{"compound": "α-elemental iron(001) surface", "system": "film thickness 4.3 Å", "method": "LDA", "remark": "doubtful: it includes the strain energy of another functional's geometry", "surface energy [J/m^2]": 3.25, "lab value": "Fe (Im-3m): mean surface energy = 1.95 J/m²"}
{"compound": "monoclinic N3Ti2Zr", "space_group": "C2/m", "system": "Hf substitutional on Zr, 1 of 5 replaced", "method": "PBE", "electronic DOS in a window of about ±0.4 eV centered on the Fermi energy [states/eV per atom]": 0.432}
{"compound": "monoclinic AlGa5N6", "space_group": "Cm", "method": "PBEsol", "cell length a [Å]": 11.69, "b [Å]": 3.172, "c-axis lattice parameter [Å]": 7.534}
{"compound": "rutile SnO2", "space_group": "P42/mnm", "system": "(101) surface, 10.8 Å film", "method": "SevenNet-l3i5 (machine-learned potential)", "surface energy [J/m^2]": 1.40}
{"compound": "rhombohedral Cd4S3Se", "space_group": "R-3m", "system": "Br substitutional on S (site 2 of 2), 1 of 12 replaced", "method": "PBE", "remark": "doubtful: it includes the strain energy of another functional's geometry", "substitution energy [eV]": -0.31}
{"compound": "triclinic As7Ga7InSe", "space_group": "P1", "system": "two solute atoms near each other", "method": "r2SCAN", "remark": "doubtful: it includes the strain energy of another functional's geometry", "defect pairing energy (negative when pairing is favourable) [eV]": 0.084}
{"compound": "trigonal Ga2NP(11-20) surface", "space_group": "P3m1", "system": "film thickness 5.3 Å", "method": "CHGNet 0.3.0 (machine-learned potential)", "surface energy [J/m^2]": 0.27}
{"compound": "In6PAs5", "space_group": "C222", "system": "neutral P-on-In antisite (next to 3 As and 1 P), 24-atom cell, from the pure elements", "method": "PBEsol", "remark": "doubtful: it includes the strain energy of another functional's geometry", "defect formation enthalpy ΔH_f [eV]": 1.86}
{"compound": "trigonal Al2GaN3(11-20) surface", "space_group": "P-3m1", "system": "film thickness 4.4 Å", "method": "r2SCAN", "surface energy [J/m^2]": 3.28}
{"compound": "beta-trigermanium tetranitride", "space_group": "P63/m", "system": "neutral interstitial H atom, N-rich case, periodic cell with 28 atoms", "method": "LDA", "remark": "doubtful: it includes the strain energy of another functional's geometry", "defect formation enthalpy ΔH_f [eV]": 1.14}
{"compound": "Cu3Sn", "space_group": "P63/mmc", "system": "(0001) surface, 6.4 Å film", "method": "BLYP", "WF [eV]": 4.02}
{"compound": "hexagonal indium metal(0001) surface", "space_group": "P63/mmc", "system": "film thickness 13.6 Å", "method": "rSCAN", "WF [eV]": 4.07, "lab value": "In (I4/mmm): work function = 4.09 eV (polycrystal, photoelectric effect)"}